According to r²SCAN+D4, ThCaI6 (C2/m) has a mean atomic volume of 45.2 Å3/atom. At the PET-OMat-S (machine-learned potential) level, Mg4TeSe3 (Pm-3m) (+1% (111) biaxial strain) (remark: without LO-TO splitting) shows a top zone-centre optical mode of 254 cm⁻¹.